Crystal, Space group, Case, Functional, Remark, Result, expt.
rhombohedral Cl3Cr, -, "two-dimensional structure, N = 2 layers", r²SCAN, -, CBM depth below vacuum 4.94 eV, -
GeI2LaY, P2/m, -, PBE+D3(BJ), -, theoretical density 5.402 g cm⁻³; mean nearest-neighbour distance 3.042 Å; a-axis lattice constant 7.479 Å; cell parameter along the b axis 4.319 Å; lattice constant c 10.85 Å; cell angle beta (conventional cell) 103.4 deg, -
TiW4(0001) slab, R-3m, 4.6 Å thin film, PBEsol, -, DOS within ~0.2 eV of E_F 1.342 states/eV per atom, -
SnSiGe2, P-4m2, -, PET-OMat-S (machine-learned potential), -, volume per atom 25.7 Å3/atom, -
SrCa3Pb12, Im-3m, -, PBE, -, formation enthalpy -0.34 eV per atom, -
hexagonal-diamond Ge(0001) slab, P6_3/mmc, 6.7 Å thick hydrogen-passivated film, RPBE, -, CBM depth below vacuum 3.64 eV, -
BiTl(110) slab, F-43m, 4.8 Å thin film, r²SCAN, -, ionization potential (IP) 4.38 eV, -
tetragonal gamma-AlLiO2(001) slab, -, 4.7 Å thin film, HSE06@PBE, -, ionization potential (IP) 7.35 eV, -
Sr4Zr3TiO12, Im-3m, -, PBE, -, theoretical density 5.144 g cm⁻³; mean nearest-neighbour distance 2.207 Å; a-axis lattice constant 8.232 Å; average distance between Ti and its 6 nearest neighbours 1.996 Å; average distance between Zr and its 6 nearest neighbours 2.079 Å, -
MgCdTe2, I-42d, "(110) surface, 9.1 Å film", PBE+D3(BJ), -, calculated VBM–CBM gap 2.03 eV, -
AlSb, P3m1, "ε_biaxial = -0.75%, strain plane (0001)", PBEsol, -, a-axis lattice constant 4.317 Å; lattice constant c 7.185 Å, -
WMoS4, Pm, "sheet, 3 layers", optB88-vdW, -, calculated min. direct gap 1.579 eV, "bulk Mo0.5W0.5S2 (alloy, P63/mmc): smallest direct gap = 1.86 eV (300 K, A exciton transition energy, exciton binding not added)"
AsNb3P3Ta(010) slab, Cm, 5.0 Å thin film, r²SCAN, doubtful: it includes the strain energy of another functional's geometry, surface energy per unit area 2.69 J m⁻², -
BrNaO3(001) slab, P2_13, 6.7 Å thin film, PBEsol, -, surface energy per unit area 0.19 J m⁻², -
MnNV(110) slab, I4_1md, 7.0 Å thin film, PBE, doubtful, highest spin moment of any atom 2.166 Bohr magnetons, -
wurtzite GeSi(11-20) slab, P6_3mc, 5.9 Å thick hydrogen-passivated film, HSE06@PBE, -, calculated VBM–CBM gap 2.84 eV, "Si0.5Ge0.5 (alloy, amorphous): optical gap = 1.45 eV (film, hydrogenated a-Si,Ge:H, about 50 at.% Ge, glow discharge, Tauc plot)"